* gallium nitride, boron on the gallium site adjacent to manganese on the gallium site, charge +2, spin 1, about Cs symmetry, nucleus: Ga with 4 N at 1.92 to 2.00 Å, 3.16 Å from the atom with the most spin, mean of 2 alike: PBEsol on HSE06 geometries ⁶⁹Ga quadrupole coupling constant 26.7 MHz, net spin within the atom's Voronoi cell 0.012 electrons